Simulation summary

1. BaRuVF9 in R3m, rhombohedral: r2SCAN+rVV10 calculated energy band gap 0.9 eV
2. GePH2 in C2: HSE calculated energy band gap 3.6 eV
3. ordered Cs0.6Na0.2Li0.2F in Cm, monoclinic: DD-r2SCANH with spin-orbit coupling calculated energy band gap 11.0 eV
4. EuNi2Sb2 in I4/mmm, tetragonal: r²SCAN calculated energy band gap 0.0 eV
5. Sc6Tl2B in P-3m1, trigonal: HSE calculated energy band gap 0.0 eV
6. BaSb2O4 in Pccn, orthorhombic: HSE calculated energy band gap 2.5 eV
7. CsRbZrF6 in P6_3mc, hexagonal: HSE calculated energy band gap 9.3 eV
8. TaNb4Si2B in Fmmm, orthorhombic: GGA-PBE calculated energy band gap 0.0 eV